First-principles data

cinnabar-type HgSe, In(Hg)
functional: hybrid DFT (HSE06)
remark: further charges may be stable
(0/1+) thermodynamic transition level above the valence band edge: 1.41 eV
(0/1+) thermodynamic transition level below the conduction band edge: 0.01 eV

beta-Zn2P2O7 (C2/m), O vacancy, site 8j at 0.22 0.15 0.22
functional: r2SCAN with HSE06 band edges
remark: further charges may be stable
(0/2+) thermodynamic transition level above the valence band edge: 2.97 eV
(0/2+) thermodynamic transition level below the conduction band edge: 2.97 eV

Tl2GeSe3 (P-1), Mn(Ge)
functional: r2SCAN+rVV10 with HSE06 band edges
(0/1+) thermodynamic transition level above the valence band edge: 0.18 eV
(0/1+) thermodynamic transition level below the conduction band edge: 1.42 eV
(1−/0) thermodynamic transition level above the valence band edge: 0.36 eV
(1−/0) thermodynamic transition level below the conduction band edge: 1.24 eV
(2−/1−) thermodynamic transition level above the valence band edge: 0.71 eV
(2−/1−) thermodynamic transition level below the conduction band edge: 0.89 eV

Sr2ZnSbP (P21/m), V(P)
functional: hybrid DFT (HSE06)
remark: further charges may be stable
(0/1+) thermodynamic transition level above the valence band edge: 0.96 eV
(0/1+) thermodynamic transition level below the conduction band edge: 0.03 eV

ordered Mg0.125Cd0.875Te (F-43m), In(Cd), site multiplicity 4, Wyckoff letter b, coordinates 0.5, 0.5, 0.5
functional: hybrid DFT (HSE06)
(0/1+) thermodynamic transition level above the valence band edge: 1.74 eV
(0/1+) thermodynamic transition level below the conduction band edge: 0.02 eV

GaPSeS3 (P1), V(S), 1a site at (0.36, 0.86, 0.26)
functional: DD-RSH-CAM
(1+/2+) thermodynamic transition level above the valence band edge: 0.89 eV
(1+/2+) thermodynamic transition level below the conduction band edge: 2.78 eV
(0/1+) thermodynamic transition level above the valence band edge: 1.02 eV
(0/1+) thermodynamic transition level below the conduction band edge: 2.65 eV
(1−/0) thermodynamic transition level above the valence band edge: 2.68 eV
(1−/0) thermodynamic transition level below the conduction band edge: 0.99 eV

Sr2LaGaO5 (Fmmm), V(Ga)
functional: hybrid DFT (HSE06)
remark: further charges may be stable
(1−/1+) thermodynamic transition level above the valence band edge: 0.83 eV
(1−/1+) thermodynamic transition level below the conduction band edge: 4.16 eV
(3−/1−) thermodynamic transition level above the valence band edge: 1.75 eV
(3−/1−) thermodynamic transition level below the conduction band edge: 3.24 eV

In2Se2S (I41md), In vacancy
functional: r2SCAN+rVV10 with HSE06 band edges
remark: further charges may be stable
(1−/1+) thermodynamic transition level above the valence band edge: 1.14 eV
(1−/1+) thermodynamic transition level below the conduction band edge: 1.22 eV
(2−/1−) thermodynamic transition level above the valence band edge: 1.76 eV
(2−/1−) thermodynamic transition level below the conduction band edge: 0.59 eV
(3−/2−) thermodynamic transition level above the valence band edge: 1.81 eV
(3−/2−) thermodynamic transition level below the conduction band edge: 0.54 eV